a free-standing (0001) film of 7 cation layers cut from wurtzite (P63mc) GaN, 2×2 cell, with 3 × (OH⁻ added on the positive face and H⁺ added on the negative face), doped with 1 Sc for Ga per 35 Å² cell, dopants in the middle layers by PBEsol on r2SCAN+rVV10 geometries (remark: not checked against measurements) -> solution energy (taking up rock-salt ScN and giving off wurtzite GaN) 1.210 eV per Sc
substrate-free Hf0.5Zr0.5O2 film 6 cation layers thick, cut parallel to the (101) plane of the tetragonal P42/nmc crystal, indices on the 3.6×3.6×5.2 Å cell, Hf/Zr in alternate planes, no passivation, 2 Sc_Hf and 1 V_O per 45 Å² supercell, dopants in the top cation layer by LDA on r2SCAN+rVV10 geometries (remark: not checked against measurements; the doped film is only metastable) -> Sc substitution energy, bixbyite-structure Sc2O3 consumed and monoclinic HfO2 produced -0.051 eV per Sc, E_vac offset change vs. undoped film (dopant-side face − far face) -0.24 eV